{"formula": "Cl diffusion along the Σ13 (431)[-111] symmetric tilt grain boundary in fcc Cu", "xc": "DFT (r2SCAN)", "remark": "this method missed its lab check", "Cl–V pair migration energy along [-111] (Cu sites) [eV]": 1.24, "Cl–V pair migration energy along [2-57] (Cu sites) [eV]": 1.24, "Cl interstitial/interstitialcy migration energy, [2-57] direction [eV]": 1.62}